r²SCAN gives PdPt14Sn (Amm2) a ηQ(Sn) of 0.15.
r2SCAN with HSE06 band edges predicts that Sn_Sb in AuSbO3 (C2/m, no. 12) (reservoirs: phases into which the host would decompose) (remark: further charges may be stable; The perfect crystal gains by a distortion that a defect or a carrier set off in another calculation, so it is probably unstable at 0 K, and these numbers are for the undistorted form) has a charge-state -1 formation energy (EF at the VB maximum) of 0.63 eV.
r2SCAN with HSE06 band edges gives Al_Si in Ba2Si (Pnma, no. 62) (at the allowed chemical potentials that minimize its formation energy) a charge-state +3 formation energy (EF at the VB maximum) of 1.36 eV and a charge-state +2 formation energy (EF at the VB maximum) of 1.42 eV.
r2SCAN with HSE06 band edges gives Ca_Nb in Ca4Nb2O9 (P21/c, no. 14) (4e position (0.33, 0.51, 0.16), grown under conditions most conducive to this defect) a charge-state +3 formation energy (EF at the VB maximum) of -0.36 eV, a charge-state +2 formation energy (EF at the VB maximum) of 1.05 eV, a charge-state 0 formation energy (EF at the VB maximum) of 4.24 eV, a charge-state -1 formation energy (EF at the VB maximum) of 5.63 eV, a charge-state -2 formation energy (EF at the VB maximum) of 7.95 eV and a charge-state -3 formation energy (EF at the VB maximum) of 9.96 eV.